DFT results

When CuPt-ordered In2PAs (R3m) is calculated with PW91, the lowest optical phonon at the zone centre (negative if imaginary) is 47.33 cm⁻¹. When orthorhombic Sn2NF4I (Pmmm) is calculated with PET-MAD-S 1.6 (machine-learned potential), the lowest optical phonon at the zone centre (negative if imaginary) is -312.6 cm⁻¹. When monoclinic Zr2Hf2Si3Ge (Pm) is calculated with SevenNet-l3i5 (machine-learned potential), the lowest optical phonon at the zone centre (negative if imaginary) is 86.77 cm⁻¹. When TaSbO5 (I4mm) is calculated with MACE-MPA-0 (machine-learned potential), the lowest optical phonon at the zone centre (negative if imaginary) is -151.1 cm⁻¹. We ran MACE-MPA-0 (machine-learned potential) on spinel Co3Se4 and found that its lowest optical phonon at the zone centre (negative if imaginary) is 91.60 cm⁻¹. When Ge3Si (R3m) (-2.25% biaxial strain in the (0001) plane) is calculated with PET-OMat-S (machine-learned potential), the lowest optical phonon at the zone centre (negative if imaginary) is 64.73 cm⁻¹. When CdZn3S2Se2 (R3m) is calculated with DFT (PBEsol), the lowest optical phonon at the zone centre (negative if imaginary) is 37.45 cm⁻¹. We ran PET-OMat-S (machine-learned potential) on a 2D slab of RhO2 and found that its lowest optical phonon at the zone centre (negative if imaginary) is 458.1 cm⁻¹. When wurtzite GaN (P63mc) (-2.4% uniaxial strain along [1-100]) is calculated with PET-OMAD-S (machine-learned potential), the lowest optical phonon at the zone centre (negative if imaginary) is 129.3 cm⁻¹. When orthorhombic Al2InPAs2 (Imm2) (cell parameters taken from GaAl2PAs2) is calculated with DFT (PBE), the lowest optical phonon at the zone centre (negative if imaginary) is 69.38 cm⁻¹. We ran r2SCAN meta-GGA on a 2D slab of MoS2 (uniaxial strain of +1.6% in the sheet plane, transverse to the shortest primitive vector) and found that its lowest optical phonon at the zone centre (negative if imaginary) is 277.1 cm⁻¹. We ran DFT (PBEsol) on a sheet of TiSnSe4 (-1.5% biaxial strain in its plane) and found that its lowest optical phonon at the zone centre (negative if imaginary) is 23.09 cm⁻¹.